Simulation summary

monoclinic hafnium(IV) oxide (space group P2_1/c), pair made of a Ta-on-Hf substitution and a Mg-on-Hf substitution (Ta_Hf–Mg_Hf), charge 0, spin 1/2, about C1 symmetry, nucleus: O with 1 Mg at 2.16 Å and 2 Hf at 2.17 to 2.23 Å, with the most spin; PBEsol on HSE06 geometries (remark: this charge is never the stable one); ¹⁷O isotropic hyperfine coupling constant: -21.5 MHz; anisotropic ¹⁷O hyperfine coupling constant b (A∥ = a + 2b): -87.5 MHz; ¹⁷O quadrupole coupling constant: -9.65 MHz; ∫(ρ↑ − ρ↓) dV over the atom's Voronoi cell: 0.605 electrons
baddeleyite (zirconium(IV) oxide), Mo-on-Zr substitution (Mo_Zr), charge -1, spin 3/2, about C1 symmetry, nucleus: O with 2 Zr at 2.04 to 2.12 Å and 1 Mo at 2.12 Å, 2.12 Å from the atom with the most spin; DD-PBE0 on HSE06 geometries; ¹⁷O isotropic hyperfine coupling constant: 2.26 MHz; anisotropic ¹⁷O hyperfine coupling constant b (A∥ = a + 2b): 1.22 MHz; ¹⁷O quadrupole coupling constant: -2.06 MHz; ∫(ρ↑ − ρ↓) dV over the atom's Voronoi cell: 0.067 electrons
α-aluminum(III) oxide, Cd-on-Al substitution (Cd_Al), charge 0, spin 1/2, about C1 symmetry, nucleus: O with 3 Al at 1.81 to 1.92 Å and 1 Cd at 2.05 Å, 2.81 Å from the atom with the most spin; PBEsol on HSE06 geometries; ¹⁷O isotropic hyperfine coupling constant: -4.08 MHz; anisotropic ¹⁷O hyperfine coupling constant b (A∥ = a + 2b): -10.7 MHz; ¹⁷O quadrupole coupling constant: 2.09 MHz; ∫(ρ↑ − ρ↓) dV over the atom's Voronoi cell: 0.064 electrons
zircon (ZrSiO4), pair made of a N-on-O substitution and a F-on-O substitution (N_O–F_O), charge +1, spin 1/2, about Cs symmetry, nucleus: O with 1 Si at 1.62 Å and 2 Zr at 2.13 to 2.28 Å, 2.85 Å from the atom with the most spin, mean of 2 alike; r2SCAN on HSE06 geometries (remark: in a test radical the isotropic part was over 25% off the all-electron value); ¹⁷O isotropic hyperfine coupling constant: -2.57 MHz; anisotropic ¹⁷O hyperfine coupling constant b (A∥ = a + 2b): -2.87 MHz
hafnium zirconate (HfZrO4) (space group Pc), pair made of a Ta-on-Hf substitution and a Si-on-Hf substitution (Ta_Hf–Si_Hf), polar orthorhombic phase, Hf and Zr in alternate (001) planes, charge 0, spin 1/2, about C1 symmetry, nucleus: O with 2 Zr at 2.08 to 2.13 Å and 1 Ta at 2.14 Å, 2.14 Å from the atom with the most spin; PBEsol on HSE06 geometries (remark: this charge is never the stable one); ¹⁷O isotropic hyperfine coupling constant: 2.06 MHz; anisotropic ¹⁷O hyperfine coupling constant b (A∥ = a + 2b): -3.74 MHz; ¹⁷O quadrupole coupling constant: 0.88 MHz; ∫(ρ↑ − ρ↓) dV over the atom's Voronoi cell: 0.040 electrons
HfSiO4 (space group I41/amd), P on Si's site next to a vacancy of Hf, charge 0, spin 1/2, about C1 symmetry, nucleus: O with 1 Si at 1.61 Å and 2 Hf at 2.12 to 2.28 Å, 2.75 Å from the atom with the most spin; PBEsol on HSE06 geometries (remark: this charge is never the stable one); ¹⁷O isotropic hyperfine coupling constant: -0.23 MHz; anisotropic ¹⁷O hyperfine coupling constant b (A∥ = a + 2b): -6.01 MHz; ¹⁷O quadrupole coupling constant: -2.27 MHz; ∫(ρ↑ − ρ↓) dV over the atom's Voronoi cell: 0.035 electrons
rutile TiO2 (space group P42/mnm), Y on Ti's site, charge 0, spin 1/2, about C1 symmetry, nucleus: O with 3 Ti at 1.93 to 2.04 Å, 2.73 Å from the atom with the most spin; r2SCAN on HSE06 geometries (remark: in a test radical the isotropic part was over 25% off the all-electron value); ¹⁷O isotropic hyperfine coupling constant: -8.13 MHz; anisotropic ¹⁷O hyperfine coupling constant b (A∥ = a + 2b): -6.77 MHz
α-quartz germanium(IV) oxide (space group P3_121), pair made of a Hf-on-Ge substitution and a F-on-O substitution (Hf_Ge–F_O), charge 0, spin 1/2, about C1 symmetry, nucleus: O with 2 Ge at 1.74 to 1.77 Å, 1.77 Å from the atom with the most spin, the higher in isotropic coupling's size of 2 such; PBEsol on HSE06 geometries (remark: this charge is never the stable one); ¹⁷O isotropic hyperfine coupling constant: -63.4 MHz; anisotropic ¹⁷O hyperfine coupling constant b (A∥ = a + 2b): -23.0 MHz; ¹⁷O quadrupole coupling constant: -6.45 MHz; ∫(ρ↑ − ρ↓) dV over the atom's Voronoi cell: 0.143 electrons
A-type lanthanum sesquioxide, pair made of a Ge-on-La substitution and a Ge-on-La substitution (Ge_La–Ge_La), charge -1, spin 1/2, about C1 symmetry, nucleus: O with 1 Ge at 1.78 Å and 2 La at 2.42 to 2.59 Å, 1.78 Å from the atom with the most spin; DD-PBE0 on HSE06 geometries (remark: this charge is never the stable one); ¹⁷O isotropic hyperfine coupling constant: -42.8 MHz; anisotropic ¹⁷O hyperfine coupling constant b (A∥ = a + 2b): -18.5 MHz; ¹⁷O quadrupole coupling constant: -5.34 MHz; ∫(ρ↑ − ρ↓) dV over the atom's Voronoi cell: 0.107 electrons
cubic yttrium sesquioxide (space group Ia-3), pair made of a Ge-on-Y substitution and a Ca-on-Y substitution (Ge_Y–Ca_Y), charge +2, spin 1, on the Y site with 6 O at a mean 2.28 Å and the Y site with 6 O at a mean 2.28 Å, about C1 symmetry, nucleus: O with 2 Y at 2.24 to 2.29 Å and 1 Ca at 2.38 Å, with the most spin; r2SCAN on HSE06 geometries (remark: in a test radical the isotropic part was over 25% off the all-electron value); ¹⁷O isotropic hyperfine coupling constant: -44.1 MHz; anisotropic ¹⁷O hyperfine coupling constant b (A∥ = a + 2b): -58.6 MHz
wurtzite zinc monoxide, pair made of a Mg-on-Zn substitution and an Ag-on-Zn substitution (Mg_Zn–Ag_Zn), charge 0, spin 1/2, about C1 symmetry, nucleus: O with 4 Zn at 1.98 to 2.00 Å, 3.05 Å from the atom with the most spin; DD-PBE0 on HSE06 geometries; ¹⁷O isotropic hyperfine coupling constant: -4.21 MHz; anisotropic ¹⁷O hyperfine coupling constant b (A∥ = a + 2b): -2.03 MHz; ¹⁷O quadrupole coupling constant: 0.60 MHz; ∫(ρ↑ − ρ↓) dV over the atom's Voronoi cell: 0.011 electrons
β-gallium sesquioxide, pair made of a S-on-O substitution and a N-on-O substitution (S_O–N_O), charge 0, spin 1/2, on the O site with 3 Ga at a mean 1.91 Å and the O site with 3 Ga at a mean 1.87 Å, about C1 symmetry, nucleus: O with 3 Ga at 1.85 to 1.97 Å, 2.64 Å from the atom with the most spin; r2SCAN on HSE06 geometries (remark: this charge is never the stable one; in a test radical the isotropic part was over 25% off the all-electron value); ¹⁷O isotropic hyperfine coupling constant: -25.1 MHz; anisotropic ¹⁷O hyperfine coupling constant b (A∥ = a + 2b): -12.0 MHz
α-quartz silicon(IV) oxide, pair made of interstitial Li and a Sn-on-Si substitution (Li_i–Sn_Si), charge 0, spin 1/2, about C1 symmetry, nucleus: O with 1 Si at 1.59 Å and 1 Sn at 1.97 Å, 1.97 Å from the atom with the most spin; PBEsol on HSE06 geometries; ¹⁷O isotropic hyperfine coupling constant: -107 MHz; anisotropic ¹⁷O hyperfine coupling constant b (A∥ = a + 2b): -22.2 MHz; ¹⁷O quadrupole coupling constant: -4.30 MHz; ∫(ρ↑ − ρ↓) dV over the atom's Voronoi cell: 0.143 electrons
MgO (space group Fm-3m), Ga on Mg's site next to Ga on Mg's site, charge +1, spin 1/2, about C2v symmetry, nucleus: O with 1 Ga at 2.07 Å and 5 Mg at 2.09 to 2.13 Å, 2.07 Å from the atom with the most spin, mean of 2 alike; PBEsol on HSE06 geometries (remark: this charge is never the stable one); ¹⁷O isotropic hyperfine coupling constant: -103 MHz; anisotropic ¹⁷O hyperfine coupling constant b (A∥ = a + 2b): -8.25 MHz; ¹⁷O quadrupole coupling constant: -1.98 MHz; ∫(ρ↑ − ρ↓) dV over the atom's Voronoi cell: 0.062 electrons
InGaZnO4 (space group P2/m), N on O's site next to W on In's site, Ga and Zn ordered in rows, charge +1, spin 1/2, on the In site with 6 O at a mean 2.19 Å and the O site with 1 Ga and 3 In at a mean 2.15 Å, about Cs symmetry, nucleus: O with 1 Ga at 1.96 Å and 3 In at 2.18 to 2.22 Å, 4.09 Å from the atom with the most spin, mean of 2 alike; HSE06 (remark: sensitive to the k-mesh); ¹⁷O isotropic hyperfine coupling constant: -7.29 MHz; anisotropic ¹⁷O hyperfine coupling constant b (A∥ = a + 2b): -1.19 MHz; ¹⁷O quadrupole coupling constant: -1.54 MHz; η_Q: 0.28; ∫(ρ↑ − ρ↓) dV over the atom's Voronoi cell: 0.007 electrons; l = 0 projected spin population in the atom's PAW sphere: 0.001 electrons
ZB indium monophosphide, pair made of a Si-on-In substitution and an O-on-P substitution (Si_In–O_P), charge +1, spin 1/2, about Cs symmetry, nucleus: O with 1 Si at 1.62 Å and 1 In at 2.27 Å, part of the defect, 3.2 Å from the atom with the most spin; r2SCAN on HSE06 geometries (remark: this charge is never the stable one; in a test radical the isotropic part was over 25% off the all-electron value); ¹⁷O isotropic hyperfine coupling constant: -120 MHz; anisotropic ¹⁷O hyperfine coupling constant b (A∥ = a + 2b): -4.82 MHz